r2SCAN meta-GGA run on manganese gallium carbide (Mn₃GaC) (Pm3̄m, #221) finished: rigidity modulus = 70 GPa, modulus of elasticity = 174 GPa
HSE06+D3 run on BeCu₂SiTe₄ (I4̄, #82) finished: volume = 23.9 Å3/atom